Simulation summary

r²SCAN gives Y2Sc3Sn2 (space group #12) a modulus of the Sc atomic spin moment with SO coupling of 0.35 μ_B.

r²SCAN predicts that LaNi2GaGe (space group P4/nmm) has a formation energy from the elements of -0.7 eV atom⁻¹.

r²SCAN predicts that C15 TaCo2 (space group #227) has a plasma frequency of 2.93 eV, a square root of the mean-square Fermi velocity of 2.49 ×10⁵ m/s, an electrical resistivity times electron MFP of 16.1 ×10⁻¹⁶ Ω m² and a current spin polarisation P of 34 %.

r2SCAN+rVV10 gives Sr2MnScSe5 (space group Cmc21) a number of electrons in occupied 3d states per Mn atom of 5.3, a mean energy of the filled manganese 3d states measured from the Fermi level of -2.98 eV, a number of electrons in occupied 3d states per Sc atom of 1.6, a number of electrons in occupied 4p states per Se atom of 5.0 and a mean energy of the filled selenium 4p states measured from the Fermi level of -2.19 eV.

r²SCAN gives Ca3Pt4Si2 (space group C2/m) a reflectance at a wavelength of 450 nm of 45 %, a reflectance at a wavelength of 550 nm of 54 %, a reflectance at a wavelength of 633 nm of 58 % and a reflectance at a wavelength of 650 nm of 59 %.

r²SCAN gives MgHfSb (space group #129) a K0 of 79 GPa.

r²SCAN gives Y3IrAl3Ge2 (space group #189) a real part of the relative permittivity at 633 nm of 13 and an absorptive part ε2 of the complex permittivity for 633 nm light of 21.

r2SCAN+rVV10 gives Ba6Bi2IBr3 (space group C2/m) a Ba–Bi nearest-neighbor distance of 3.37 Å, a Ba–Br nearest-neighbor distance of 3.37 Å and a Ba–I nearest-neighbor distance of 3.50 Å.

r²SCAN predicts that ScHf2Sn (space group Cmcm) has a principal component of the electric field gradient at the scandium site of -2.32 ×10²¹ V/m², an EFG asymmetry parameter η at the Sc site of 0.01, a size of the Sc NMR quadrupolar coupling CQ of 12.3 MHz, a position of the highest-frequency peak in the scandium NQR spectrum of 2.64 MHz, a principal component of the electric field gradient at the tin site of -2.94 ×10²¹ V/m² and an EFG asymmetry parameter η at the Sn site of 0.35.

r²SCAN gives Ca2GeSi (space group #38) an Im ε_inter at ħω = 0.5 eV of 6.2, an Im ε_inter at ħω = 0.75 eV of 7.8, an Im ε_inter at ħω = 1 eV of 10, an Im ε_inter at ħω = 1.25 eV of 5.9, an Im ε_inter at ħω = 1.5 eV of 4.3 and an Im ε_inter at ħω = 2 eV of 6.6.

r2SCAN+U predicts that In2PuCl6 (space group #14) has a mean Bader basin volume V_Bader of In of 31.8 Å^3, a mean Bader basin volume V_Bader of Pu of 17.9 Å^3 and a mean Bader basin volume V_Bader of Cl of 33.6 Å^3.

r²SCAN gives Ca4MgAg3 (space group #123) a plasma frequency of 5.67 eV, a square root of the mean-square Fermi velocity of 6.15 ×10⁵ m/s, an electrical resistivity times electron MFP of 10.6 ×10⁻¹⁶ Ω m², a lowest plasma frequency ωp of 5.51 eV, a maximum plasma energy ħω_p of 5.75 eV and a resistivity × MFP along the best axis of 10.5 ×10⁻¹⁶ Ω m².

r2SCAN+rVV10 predicts that Rb3TlTe4 (space group #71) has a cell volume per atom of 45 Å3/atom.

r²SCAN predicts that YCoGa2 (space group #62) has a formation energy from the elements of -0.5 eV atom⁻¹.

HSE predicts that Cs2RbP2 (space group #15) has a highest P on-site moment magnitude within atom-centered spheres of 0.14 μ_B.

r²SCAN gives Sc2Al3Ge (space group #166) a resistivity × MFP, worst axis of 28.3 ×10⁻¹⁶ Ω m².